1. Pca2_1 Hf0.5Zr0.5O2 (001) slab in vacuum (3 cation layers), (1×2) slab polarized along c, alternating planes of hafnium and zirconium, 1 O²⁻ per 53 Å² cell taken from the negative face and placed on the positive face: r2SCAN+rVV10 (remark: not checked against measurements; it may have no barrier to the lower form; only metastable) out-of-plane distance between metal-ion layers 1 and 2, numbered from the positively poled face 2.534 Å, out-of-plane distance between metal-ion layers 2 and 3, numbered from the positively poled face 2.505 Å
2. amorphous SiO2 slab bearing 4.1 OH per square nanometer of surface, band of the bend of OH bonded to Si (mixed with the motion of the slab's own bonds; the 3rd highest in wavenumber of 3 such; one mode per cell) at the reacting site after the step O-H* + O-MoCl4* → (O)2MoCl3* + HCl (earlier: MoCl5 binds at O-H and loses Cl as HCl), 1.5 nm² per periodic cell: r2SCAN+rVV10 (remark: such values missed their lab check in r2SCAN+rVV10; one small patch, and a learned potential made the glass; the product may have lower forms) harmonic vibrational frequency 815 cm⁻¹
3. interstitial H in amorphous In-Sn oxide (In:Sn = 5:1), 155-atom sample no. 2: HSE06 + transition-state theory with r2SCAN prefactors (remark: a learned potential made the glass; the activation energy is too high, to judge by measurements on In-Ga-Zn oxides) activation energy for defect diffusion (charge +1, 100–400 °C) 1.38 eV, log D0 (base 10, D0 in cm²/s) from the Arrhenius relation D = D0 exp(-Ea/kT), q = +1, 100 to 400 °C -2.0
4. 2H-AlN, substitutional Ti on the Al site (Ti_Al), q = -1, S = 2/2, without phonon–carrier scattering, n_def = 1×10²⁰ cm⁻³: r2SCAN + T-matrix and Boltzmann transport (remark: this method missed its lab check on dopants that give free carriers; the defect's scattering is probably a little low; leaves out scattering by the defect's spin or reorientation) average defect scattering rate of 2 THz phonons from the force-constant difference alone 0.56 ns⁻¹, average defect scattering rate of 3 THz phonons from the force-constant difference alone 3.9 ns⁻¹, average defect scattering rate of 4 THz phonons from the force-constant difference alone 39 ns⁻¹, average defect scattering rate of 6 THz phonons from the force-constant difference alone 100 ns⁻¹, average defect scattering rate of 8 THz phonons from the force-constant difference alone 98 ns⁻¹, average defect scattering rate of 12 THz phonons from the force-constant difference alone 77 ns⁻¹
5. zinc-blende GaP in F-43m, Zn on Ga's site next to a vacancy of P, charge +1, spin 1/2, about C3v symmetry, nucleus: P with 4 Ga at 2.36 Å, 5.79 Å from the atom with the most spin, mean of 6 alike: DD-PBE0 on HSE06 geometries (remark: this charge is never the stable one; the isotropic part lacks core polarization) isotropic ³¹P hyperfine coupling constant 16.8 MHz, dipolar ³¹P hyperfine coupling T (A∥ = A_iso + 2T) 1.42 MHz
6. beta-Ga2O3 in C2/m, Na on Ga's site, octahedral Ga site, neutral, 1e20 defects/cm³, averaged over directions: HSE06 (partly with r2SCAN force constants) + T-matrix and Boltzmann transport (remark: the same calculation in r2SCAN missed its lab check; rough, as an atom is too loosely held to be harmonic) LTC at 300 K with a 20 nm boundary MFP 4.50 W/m·K, LTC at 300 K with a 100 nm boundary MFP 6.29 W/m·K, LTC at 300 K with a 1000 nm boundary MFP 8.28 W/m·K
7. non-crystalline Ga-Zn oxide of metal composition Ga:Zn = 2:1, Ga atom (bonded to 5 O; to 4 O without the defect; 2.49 Å from the defect) at interstitial H (charge -1; as a hydroxyl; nearest metals Ga at 2.5 Å, Ga at 2.5 Å, Ga at 2.6 Å, Ga at 3.0 Å and Ga at 3.1 Å): LAK on r2SCAN geometries (remark: such values missed their lab check; a learned potential made the glass; metals trap two of the electrons; includes a lasting rearrangement of the glass; the sign means little, as η is near 1) C_Q (e²qQ/h) of ⁷¹Ga 8.9 MHz
8. non-crystalline In-Zn oxide of metal composition In:Zn = 1:2, O atom (bonded to 2 In and 2 Zn; 3.31 Å from the defect) at interstitial H (charge -1; as a hydroxyl; nearest metals Zn at 2.3 Å, In at 2.4 Å, Zn at 2.5 Å, Zn at 2.6 Å and In at 3.1 Å): HSE06 on r2SCAN geometries (remark: such values missed their lab check; a learned potential made the glass; it may ionize in a larger cell; metals trap two of the electrons, and in HSE06 such forms are almost never as stable as charge +1; includes a lasting rearrangement of the glass) ¹⁷O quadrupole coupling constant (C_Q) 2.72 MHz